Computed values

compound & case & method & remark & segregation energy of In from the film's middle, negative if favorable [eV per In] \\
\hline
free-standing (-111) slab of monoclinic (P21/c) Hf$_{0.5}$Zr$_{0.5}$O$_2$ with 6 cation layers & Hf/Zr alternate-plane ordering, clean, 2 In-for-Hf substitution and 1 V_O per 44 Å² surface unit cell, dopants in the subsurface cation plane (second from the surface) & one-shot HSE06 on r2SCAN+rVV10 orbitals and geometries & the same calculation in r2SCAN+rVV10 missed its lab check; includes a move of the O vacancy to the surface & -0.260 \\